* SnGe3S2Se2 (Pm): rev-vdW-DF2 lattice constant a 4.343 Å, lattice constant b 3.871 Å, lattice constant c 11.04 Å, density 5.000 g/cm³, mean distance to the nearest neighbour 2.508 Å, β of the conventional cell 90.42 °
* orthorhombic Al₂Pt₂Co₂NbTi (#47), SL with (m, n) = (1, 1): DFT-LDA (remark: doubtful: it includes the strain energy of another functional's geometry) energy of formation -0.54 eV per atom
* InTe, sheet, two layers, parallel, Te over Te: PBE+D3 calculated smallest direct gap 1.298 eV
* WSe₂, 2D sheet, parallel-stacked bilayer, Se on top of Se: rev-vdW-DF2 ionization potential 5.30 eV